Calculated properties

According to hybrid DFT (HSE06), Sn3MnO (Pm-3m) has a ΔE_f of -0.1 eV/atom.

According to mBEEF, AlB2-type vanadium diboride has a ΔE_f of -0.7 eV/atom. Measurements on VB2 (P6/mmm) find a formation enthalpy of -48.7 kcal/mol, or -0.704 eV/atom (298 K).

According to DFT (LDA), InGa3P2As2 (P3m1) (at 2 GPa) has a theoretical VBM–CBM gap of 0.6 eV.

At the PET-MAD-S 1.6 (machine-learned potential) level, Au2AgAl (P4/mmm) shows an atomic volume of 17 Å³ per atom.

According to PET-MAD-S 1.6 (machine-learned potential), CdHg6Se7 (R3m) has an atomic volume of 30 Å³ per atom.

According to DFT-PBEsol, Cd2BeZnS2Se2 (Pm) has a static dielectric constant ε_0 of 10.

According to DFT-PBEsol, SrScTe3 (C2/m) (remark: doubtful) has an electron effective mass m* of 0.87 mₑ.

According to DFT-PBEsol, LiHg2AlSe4 (I-4) (+1% equibiaxial strain in (110)) has an atomic volume of 26 Å³ per atom.

According to PET-OMat-S (machine-learned potential), ZnCdSn2Sb4 (I-4) has a bulk modulus B of 36 GPa.

According to DFT-PBEsol, In4AlP4Sb (Imm2) (remark: without LO-TO splitting) has a highest Γ-point phonon frequency of 385 cm-1.

At the DD-RSH-CAM level, NaTlS (P4/nmm) shows a theoretical VBM–CBM gap of 2.0 eV.

At the DFT (r2SCAN) level, KNaBaSn (F-43m) shows a mean phonon thermal conductivity κ_ph at a temperature of 300 K of 0.837 W m⁻¹ K⁻¹ and a directionally averaged lattice thermal conductivity at 300 K without isotope scattering of 0.840 W m⁻¹ K⁻¹.

At the hybrid DFT (HSE06) level, CaZrHf2O7 (C2) shows a theoretical VBM–CBM gap of 6.2 eV.

At the DFT (LDA) level, K2ZnO2 (I4/mmm) shows a theoretical minimum vertical band gap of 2.200 eV.

At the DFT (LDA) level, LaTaNi2Ge2 (P-3m1) shows a ΔE_f of -0.6 eV/atom.

At the MACE-MPA-0 (machine-learned potential) level, Hf2SSeTe2 (Imm2) (remark: without LO-TO splitting) shows a highest Γ-point phonon frequency of 234 cm-1.

At the DFT-PBEsol level, CaCu5 (F-43m) shows an EPC constant λ of 0.305 and an electron MFP at 300 K of 9.764 nm.

At the DFT-PBEsol level, ScZrRuFe (F-43m) (remark: without LO-TO splitting) shows a highest Γ-point phonon frequency of 263 cm-1.

According to DFT (LDA), AgCuCdSiSe4 (I-4) has an atomic volume of 23 Å³ per atom.

At the DFT (r2SCAN) level, scandium tantalate (C2/c) (constrained to the LuTaO4 lattice) shows a min. optical phonon freq. at Γ (imag. as negative) of 79.68 cm-1, a mean electronic dielectric constant ε_∞ of 4.849 and a n_∞ (orientational average) of 2.202.

At the DFT (r2SCAN) level, Cu2YGaSe4 (I-42m) shows a density of 5.198 g/cm^3, a mean NN distance of 2.464 Å, an a-axis lattice constant of 5.959 Å, a lattice constant c of 10.83 Å and an average nearest-neighbor distance at the 4-coordinate Y site of 2.747 Å.

At the DFT (r2SCAN) level, IrRhZnSi (F-43m) shows an EPC constant λ of 0.449 and an electron MFP at 300 K of 15.39 nm.

At the DFT (r2SCAN) level, Sr3S2Te (P-3m1) shows a ΔE_f of -2.3 eV/atom.

At the DFT-PBEsol level, Ti2Cd (I4/mmm) shows an electronic density of states near the Fermi level (within about 0.2 eV) of 0.648 states/eV per atom and an average Fermi velocity of 2.867 10⁵ m/s.